Computed values

monobasic potassium phosphate (Fdd2, no. 43) was studied in r²SCAN, where its formation energy per atom equals -1.96 eV atom⁻¹. Experiment gives KH2PO4 (I-42d) a formation enthalpy of -375 kcal/mol.

Cs2EuI2Cl2 (I4/mmm, no. 139) was studied in r2SCAN+rVV10, where its formation energy per atom equals -2.23 eV atom⁻¹.

Within r²SCAN, V12GaSi3 (Pmmm, no. 47) is found to have a formation energy per atom of -0.44 eV atom⁻¹.

La2Ag3 (I4/mmm, no. 139) was studied in r²SCAN, where its formation energy per atom equals -0.24 eV atom⁻¹.

Within r²SCAN, Ta5Nb4Ru (P4/mmm, no. 123) is found to have a formation energy per atom of -0.11 eV atom⁻¹.

Within r²SCAN, AlAmTaO5 (C2/c) is found to have a formation energy per atom of -3.20 eV atom⁻¹.

Within r²SCAN, GdVB4 (Pbam, no. 55) is found to have a formation energy per atom of -0.72 eV atom⁻¹.

Within r2SCAN+rVV10, La6As2SeS3 (C2/m) is found to have a formation energy per atom of -2.24 eV atom⁻¹.